Calculated properties

Crystal	Symmetry	System	Functional	Remark	Result
In2MnFeO6	P21/c, no. 14	-	PBE+U	-	largest local magnetic moment (spin contribution) 4.290 μB
TaNbW2C2N2	Pmm2	+4.5% biaxial strain in the (001) plane, other dimensions held	DFT-r2SCAN	-	electronic density of states near the Fermi level (within about 0.2 eV) 0.066 states/eV per atom; strain energy per atom 113.8 meV per atom; average in-plane stress (σxx + σyy)/2 (tensile > 0) 34.53 GPa
FeB2N3	R32, no. 155	-0.8% (0001) biaxial strain	rev-vdW-DF2	-	lattice parameter a 4.444 Å; cell length c 18.72 Å; ρ 3.718 g/cm³; average distance from each atom to its closest neighbor 1.507 Å; shortest bond length from Fe to its first coordination sphere 1.754 Å; longest Fe–X distance (X = first-shell neighbor) 1.754 Å
ScV2SbO6	R3, no. 146	-	DFT-r2SCAN	-	largest local magnetic moment (spin contribution) 2.510 μB
VAsBr	P3m1, no. 156	uniaxial strain ε = +2% along [1-100]	PBE+D3(BJ)	-	electronic density of states near the Fermi level (within about 0.2 eV) 0.707 states/eV per atom; ⟨vF⟩ 1.898 10⁵ m/s; spin polarisation in the vicinity of the Fermi level 36.82 %; largest local magnetic moment (spin contribution) 0.809 μB; strain energy per atom 1.476 meV per atom; uniaxial normal stress (compression negative) 1.126 GPa
K5Cl3Br2	R-3m, no. 166	shear strain of +1.2% between the [0001] and [11-20] directions	DFT-PBEsol	-	calculated lowest direct band-gap energy E_dir 4.510 eV
Mo3SnS4Se4	Pmm2	-	r2SCAN+rVV10	-	electronic density of states near the Fermi level (within about 0.4 eV) 0.219 states/eV per atom
KScTi2O6	Amm2, no. 38	-	DFT (LDA)	doubtful: it includes the strain energy of another functional's geometry	ΔHf -3.23 eV per atom